Cs2TiBrI2Cl3 (Cm) / HSE06+D3(BJ)-ATM (remark: doubtful: it includes the strain energy of another functional's geometry) / mixing energy relative to Cs2TiBrI5 and Cs2TiBrCl5 in the I4mm structure: 16.24 meV per atom
monoclinic Cs2TiBrI4Cl (Cm) / HSE06+D3(BJ)-ATM (remark: doubtful: it includes the strain energy of another functional's geometry) / mixing energy relative to Cs2TiBrI5 and Cs2TiBrCl5 in the I4mm structure: 9.508 meV per atom